Calculations on the reaction O-H* + Hf(OiPr)4 → O-Hf(OiPr)3* + iPrOH (Hf(OiPr)4 = tetraisopropoxohafnium) at a full inhibitor layer of aniline (bound by aniline + OH* → C6H6N* + H2O; 4.2 per nm²), less one molecule per cell, on amorphous HfO2 with 6.7 OH/nm² (1.19 nm² supercell) with r2SCAN+rVV10 (remark: not checked against measurements; a surface atom is drawn up, over an unknown barrier; one patch of a glass that a learned potential made) yield a reaction energy to the adsorbed products, relative to the separated reactants of -0.52 eV and a reaction energy between isolated reactants and isolated products of 0.28 eV.